Crystal	Space group	System	Theory	Remark	Result
α-quartz SiO2(0001) with 9.7 geminal silanols per nm², then modified (added HF: 0.7 per nm²)	-	recoil ejection of H2O from the surface, kick along the outward normal to the group H2O as a whole, which has no covalent bonds to the surface and whose O lies 0.68 Å below the highest atom, 1.44 nm² cell at 0 K	RPBE on r²SCAN geometries	not checked against measurements	single-point removal energy of neutral H2O with no geometry optimization 0.45 eV
wurtzite GaN	P63mc	S on N's site next to interstitial F, in its lowest form at each charge	DFT (r2SCAN)	not checked against measurements	defect relaxation volume for q = 0 20.0 Å³; formation energy sensitivity to equibiaxial tensile strain in the (001) plane for the defect with charge 0, ∂E_form/∂ε -359 meV/%; lowest slope of formation energy vs. tensile strain among defect orientations, uniaxial stress along [100], charge 0 -127 meV/%; rate of change of the formation energy with uniaxial-stress tensile strain along [100], q = 0, highest value over orientations -110 meV/%
V_O+H complex in a-InTiO with In:Ti = 5:1	-	mean over sites, E_F = E_CBM, vs. ½O2 and ½H2	HSE06 (relaxed in HSE06)	a learned potential made the glass; not checked against measurements; single trapped electrons weren't searched, and may be lower in hybrids; some of its traps are shallow in r2SCAN, and may ionise in a larger cell; at some sites another trap is over 1 eV lower	formation energy in charge state -1 4.50 eV
alpha-aluminum oxide	R-3c	Ga-for-Al substitution neighboring a Ge-for-Al substitution (GaAl–GeAl), charge +1, atom: O with 2 Al at 1.87 to 1.89 Å, 1 Ge at 1.95 Å and 1 Ga at 2.10 Å, 2.0 Å from the defect	HSE06 ΔSCF on r²SCAN geometries	such values missed their lab check	ΔBE(O 1s) vs. defect-free bulk 0.61 eV
TiC	Fm-3m	Sn migration by the vacancy mechanism, on C's site, paired with a vacancy of C	optB86b-vdW on r²SCAN geometries	not checked against measurements	E_b(solute–vacancy), with E_b > 0 for attraction 0.09 eV
rhombohedral LAO	R-3c	Ti-for-La substitution (TiLa)	G₀W₀@r²SCAN + r²SCAN relaxation energies	less sure for a partly filled d or f shell; r2SCAN misplaces the host's 4f levels; the host's gap may be too narrow; not converged with the cell's size; not checked against measurements	(0/+) defect level above the top of the valence band 2.56 eV
Si0.5Ge0.5(100), with OH on each dimer's Si and H on its Ge, on alternate sides of the row	-	band of the bend of OH bonded to Si (mixed with the Si-O stretch of OH bonded to Si; motion of the slab's own bonds; 2 modes per cell) at the reacting site after the step O-H* + MoO2Cl2 → O-MoO2Cl* + HCl, cell area 1.2 nm²	r²SCAN+rVV10	one random arrangement of the alloy; the product may have lower forms	weight of the assigned motion in the band 58 %
a-Si2N2O slab carrying 1.7 NH2, 3.4 OH and 3.4 NH per nm² of surface	-	etch step (*N)(*O)2Si(NH2) + HCl(g) → (*N)(*O)SiCl(NH2) + *OH (HCl breaking the Si-O back bond), site: Si, initial bonds: O 1.63 Å, O 1.64 Å, N 1.71 Å, N 1.72 Å, bond broken: 1.63 Å, cell area: 1.18 nm²	RPBE//r²SCAN+rVV10	not checked against measurements; its edge-sharing tetrahedra may be unusually reactive; one patch of a glass that a learned potential made; one site of one small amorphous model; the surface is metastable, as it has a lower form	reaction energy ΔE_r (product relative to isolated reactants) 0.69 eV
reaction Ru(Me-amd)2(CO)2* + H* → Ru(Me-amd)(CO)2* + HMe-amd* on Ru(10-15) precovered with 11.8 H per nm²	-	1.69 nm² cell, HMe-amd: N,N'-dimethylacetamidine, Me-amd: N,N'-dimethylacetamidinate	harmonic transition-state theory on rev-vdW-DF2	this method missed its lab check on clean surfaces' barriers; an adsorbed state may be short-lived; the barrier may be far too high, as the path may not begin at the reactant's lowest pose; the barrier may be too low, as DFT didn't follow the whole path; DFT didn't follow the whole path; may be too fast, as any rise to the separated fragments isn't counted	log10 k_fwd (s⁻¹ per site, unit coverages) at 200 °C -10.4; log10 k_fwd (s⁻¹ per site, unit coverages) at 300 °C -6.3; log10 k_fwd (s⁻¹ per site, unit coverages) at 400 °C -3.5
wurtzite aluminum nitride	-	Tc-for-Al substitution (TcAl), charge +2, spin 1, about C3v symmetry, nucleus: Al with 4 N at 1.86 to 1.96 Å, 3.18 Å from the atom with the most spin, mean of 6 alike	hybrid DFT (HSE06)	the isotropic part lacks core polarization	smallest-magnitude principal component of A(²⁷Al) 7.06 MHz; ²⁷Al principal hyperfine constant A_ii (middle in magnitude) 7.28 MHz; largest-magnitude principal value of the ²⁷Al hyperfine tensor 10.9 MHz
titanium aluminide (TiAl)	P4/mmm	interstitial Br diffusion, along [001], the fastest diffusion direction, p(HBr) = p(H2) = 1 bar, assuming a dilute solution and no compound formation	r²SCAN+rVV10 + harmonic transition-state theory on rescaled r²SCAN geometries and vibrations	not checked against measurements; run without spin, though r2SCAN would give the crystal moments	common logarithm of the permeability coefficient in atoms per metre per second at 100 °C -64.3; common logarithm of the permeability coefficient in atoms per metre per second at 400 °C -27.9; common logarithm of the permeability coefficient in atoms per metre per second at 800 °C -10.9
diffusion of silver along the Σ3 (111)[1-10] symmetrical tilt grain boundary in body-centered cubic molybdenum	-	-	RPBE	the same calculation in r2SCAN missed its lab check	ΔE_seg (reference: most stable solute site in bulk Mo, negative = segregation favored) -1.21 eV
amorphous indium gallium zinc oxide with an atomic ratio of In:Ga:Zn = 10:1:1	-	O atom (bonded to 2 In, 1 Ga and 1 Zn; 2.70 Å from the defect) at interstitial H (charge -1; as H on metal; nearest metals Ga at 1.6 Å, In at 2.9 Å, In at 3.1 Å, Zn at 3.2 Å and In at 3.3 Å)	HSE06 on r²SCAN geometries	such values missed their lab check; a learned potential made the glass; the structure isn't a minimum in HSE06; usually not the lowest form at this charge	NQCC C_Q for ¹⁷O -1.78 MHz
cadmium sulphide (CdS)	F-43m	(111) face, 20.4 Å thick slab with Cd- and S-terminated faces, cleaved between planes 2.54 Å apart, relaxed in a (1×1) surface cell	DFT (r2SCAN)	may depend on the slab's thickness; on a k-mesh that may miss the band edges	calculated band gap E_g of the slab (surface states included) 0.00 eV
bare Cu(111)	-	C atom (bonded to 2 H, C and Zn; one of 2 alike) of intact adsorbed ZnEt2, coverage 0.67 per nm²	PBEsol ΔSCF on r²SCAN+rVV10 geometries	not checked against measurements; at best metastable, as a reacted form is lower	core-level C 1s binding-energy shift (relative to C bonded to 2 H, C and Zn in gaseous ZnEt2, after adding the adsorbate-free surface's work function) -1.61 eV
hafnium carbide (HfC)	Fm-3m	interstitial Mn diffusion	optB86b-vdW on r²SCAN geometries	not checked against measurements	3D migration barrier 1.03 eV; solution energy at the highest saddle point, relative to bulk Mn 7.54 eV
IrCl3 adsorbed on the Ir(111) surface precovered with 7.8 × 10^14 CO/cm²	-	surface cell area 1.03 nm²	optB88-vdW//rev-vdW-DF2	the same calculation in rev-vdW-DF2 missed its lab check on clean surfaces; the layer rearranges into a higher form than its reference, and a lower one may exist; it may split as it lands	weakening of adsorption relative to the clean surface (positive if weaker) 1.28 eV
monoclinic hafnia	P21/c	In-for-Hf substitution neighboring a Ta-for-Hf substitution (InHf–TaHf), charge -1, spin 1/2, about C1 symmetry, nucleus: Hf with 7 O at 2.04 to 2.24 Å, 3.41 Å from the atom with the most spin	hybrid DFT (HSE06)	hardly checked against measurements for such a metal; the isotropic part lacks core polarization	¹⁷⁷Hf Fermi contact hyperfine interaction 23.4 MHz; ¹⁷⁷Hf anisotropic hyperfine parameter b (A∥ = a + 2b) -0.47 MHz
otherwise H-covered Si(111)	-	band of the bend of SiH bonded to three Si (4 modes per cell) at the reacting site after the step SiHCl3(g) → SiHCl2* + Cl* (at two neighbouring top atoms (bare Si and bare Si)), 1.2 nm² cell	r²SCAN+rVV10	the product may have lower forms	intensity-weighted band center in the harmonic approximation 626 cm^-1; harmonic wavenumber with deuterium substituted for hydrogen 466 cm^-1
non-crystalline InGaZnO4 formed by cooling at 3 kelvin per picosecond	-	Ga atom (with a share of the trapped electrons; neighbours O at 1.87, 1.90 and 1.91 Å; nearest metal Ga at 2.54 Å; 1.59 Å from the defect) at an O vacancy with one H 2.2 Å away (charge -1; as H on metal; the missing O was bonded to 2 Ga and 1 Zn; the metals nearest to the vacant site are Ga at 1.6 Å, Ga at 1.6 Å, Zn at 2.1 Å, Ga at 3.2 Å and Zn at 3.4 Å)	HSE06 ΔSCF on r²SCAN geometries	not checked against measurements; a learned potential made the glass; metals trap two of the electrons, and in HSE06 such forms are almost never as stable as charge +1; without the cell's charged background, about 0.2 eV higher per unit of positive charge	E_B(Ga 2p) − ⟨E_B(Ga 2p, defect-free film)⟩ -0.33 eV
bare anatase TiO2(101)	-	band of the Mo-O stretch of O bonded to Mo (one mode per cell) at the reacting site after the step MoO2Cl* → MoO2* + Cl* (earlier: MoO2Cl2 dissociates at its bond to Cl), cell area 1.2 nm²	rev-vdW-DF2	not checked against measurements; the product may have lower forms	IR intensity per cell with the field normal to the surface 66 km/mol
Al4Sb3As	P-43m	Y-for-Al substitution (YAl), alloy with ordered site occupancies, growth conditions best suited to forming the defect, μ_Y − μ_Y(elemental) = -2.46 eV, μ_Al − μ_Al(elemental) = 0 eV	r²SCAN+rVV10 with HSE06 band edges	not converged with the cell's size; not checked against measurements	formation energy (charge +1, Fermi level at VBM) 2.33 eV
4H-silicon carbide	-	S-for-Si substitution (SSi), 4H polytype, charge -1, spin 1/2, on the quasi-cubic site of Si, about Cs symmetry, nucleus: C with 4 Si at 1.88 to 1.90 Å, 5.39 Å from the atom with the most spin, mean of 2 alike	hybrid DFT (HSE06)	-	A(¹³C) principal value (smallest in magnitude) 9.37 MHz; A(¹³C) principal value (second largest in magnitude) 9.45 MHz; ¹³C hyperfine principal value A_zz (largest in magnitude) 11.6 MHz; core polarisation term of the ¹³C isotropic HFCC -0.42 MHz
ruthenium aluminide (RuAl)	Pm-3m	W_Ru at the unstable stacking fault (USF) of the [001](110) slip system	PBEsol on r²SCAN geometries	not checked against measurements; the straight path's top, though a path that relaxes sideways is lower	E_seg at the site nearest the fault plane, negative for binding -0.185 eV; E_seg at the near-fault site favoured by r2SCAN but not by this method, negative for binding -0.087 eV
amorphous In-Zn-O with In:Zn = 5:1	-	In atom (bonded to 6 O; 3.59 Å from the defect) at interstitial H (charge -1; as H on metal; nearest metals In at 1.9 Å, In at 1.9 Å, In at 3.2 Å, In at 3.2 Å and In at 3.5 Å)	DFT (r2SCAN)	not checked against measurements; a learned potential made the glass; usually not the lowest form at this charge; includes a lasting rearrangement of the glass; without the cell's charged background, about 0.2 eV higher per unit of positive charge; with the core hole its sign may differ	initial-state In 1s core-level shift (CLS) from the mean In binding energy in the defect-free film -0.33 eV; change in the atom's initial-state In 1s binding energy on introducing the defect -0.18 eV
gaseous Mg(SiMe3)Cl	-	name: chloro(trimethylsilyl)magnesium	ωB97M-V//ωB97X-D3(BJ)	-	Mg 3s component of the MO hosting the attached electron after geometry relaxation of the anion 44 %; Si 3p component of the MO hosting the attached electron after geometry relaxation of the anion 11 %; Si 3s component of the MO hosting the attached electron after geometry relaxation of the anion 8 %; fraction of the excess-electron orbital not spanned by the occupied free-atom shells at the anion equilibrium geometry 30 %; rms radius of the anion orbital holding the extra electron after geometry relaxation 2.6 Å
interfacial Si dangling bond (O₂Si back-bonds) at the Si(111)/SiO2 interface	-	1.4 Å into the amorphous SiO2 from interface 1, total charge 0, reaction: Si-H → bare Si + H in a nearby bond	RPBE + transition-state theory with a kT/h prefactor	one path at one site in one model; the same calculation in HSE06 missed its lab check	order of magnitude, log10(k/s⁻¹), of the forward rate with zero-point vibrational energy correction at 125 °C -27.0; order of magnitude, log10(k/s⁻¹), of the forward rate with zero-point vibrational energy correction at 400 °C -10.5
the product complex of the gas-phase ligand exchange SiHCl2CH3 + Al(CH3)3 → SiCl2(CH3)2 + AlH(CH3)2	-	singlet	r²SCAN-D4//ωB97X-D3(BJ)	not checked against measurements	ΔH(298 K) relative to separated reactants -49.8 kJ mol⁻¹
Be_W substitutional defect in amorphous WN	-	mean across local environments, one per site	RPBE on r²SCAN geometries	not checked against measurements; a learned potential made the glass; some hops differ from the host atom's; only 1 site gave a value; sites were chosen for an easy hop of the host's atom	energy gained on bringing a W vacancy from far away to a neighbouring site 0.89 eV
bond-breaking step SiClCH3* → CH3* + SiCl* on the Mo/Si-terminated (110) slab of tetragonal MoSi2	-	-	optB88-vdW//rev-vdW-DF2	the same calculation in rev-vdW-DF2 missed its lab check	E_a from the adsorbed reactant 0.99 eV
gaseous Zr(NMe2)3(SMe)	-	name: tris(dimethylamido)(methanethiolato)zirconium	ωB97M-V//ωB97X-D3(BJ)	-	energy change of the cation on relaxation from the neutral geometry -0.73 eV
a free-standing (100) film of 6 cation layers cut from non-polar orthorhombic (Pbcn) Hf0.5Zr0.5O2	-	indexed on a 4.9 × 5.7 × 5.2 Å cell, Hf and Zr in alternate planes, bare	PBEsol on r²SCAN+rVV10 geometries	not checked against measurements; it may have no barrier to the lower form; only metastable	E_surf (mean of both faces) 1.9 J/m²; energy with respect to the bulk monoclinic (P21/c) phase 719.6 meV per cation; magnitude of the vacuum-level step across the film 0.00 eV